Simulation summary

crystal & space group & case & method & remark & result \\
\hline
ScNi2Sb & P63/mmc & (10-10) surface, 3.6 Å film & HSE06 & doubtful: the average over energy may be far from the value at the Fermi level itself, and can even change the other way & DOS within ~0.2 eV of E$_F$ 0.481 states/eV per atom \\
HfSiW & Pnma & - & mBEEF & doubtful: it includes the strain energy of another functional's geometry & formation energy -0.6 eV/atom \\
Ti2Ag3 & I4/mmm & - & N12 & - & net magnetization 0.2 μB per atom \\
MgY2 & P4/mmm & (110) surface, 10.3 Å film & PBEsol & - & DOS within ~0.2 eV of E$_F$ 1.461 states/eV per atom \\